{"formula": "Si(100)-2×1 slab with the dangling bond of every dimer atom saturated by one H", "case": "reaction Si-H* + Ta(NtBu)(NEt2)3 → Si-Ta(NtBu)(NEt2)2* + HNEt2 (ligand exchange on a hydrogen-ended surface), in-plane supercell area of 1.18 nm²", "xc": "r²SCAN+rVV10", "remark": "crowded by its periodic images", "zero-point correction to the activation barrier (from the adsorbed state) [eV]": -0.04, "zero-point correction to the transition-state energy (relative to the separated reactants) [eV]": -0.05}
{"formula": "SiO2(101) surface (α-cristobalite) bearing 4.9 OH/nm² as single silanols", "case": "reaction O-Ni(C5H5)* + N2H4 → O-Ni(NHNH2)* + CpH (co-reactant's ligand exchange; following O-H* + NiCp2 → O-Ni(C5H5)* + CpH; the grafted Ni is bonded to one O of the surface), A = 1.63 nm² per surface cell", "xc": "r²SCAN+rVV10", "zero-point correction to the activation barrier (from the adsorbed state) [eV]": -0.15, "zero-point correction to the transition-state energy (relative to the separated reactants) [eV]": -0.04, "zero-point correction to the adsorption energy before reaction [eV]": 0.11, "zero-point correction to the reaction energy (from the separated reactants to the separated products) [eV]": -0.03}
{"formula": "H-terminated Ge(111) with one H per top-layer Ge atom", "case": "etch step (*Ge)SiI3 + I(g) → *Ge• + SiI4(g) (I• breaking the last Si-Ge back bond, from the Si side), surface area of 1.25 nm² per cell", "xc": "r²SCAN+rVV10", "zero-point correction to the activation barrier (from the adsorbed state) [eV]": -0.01}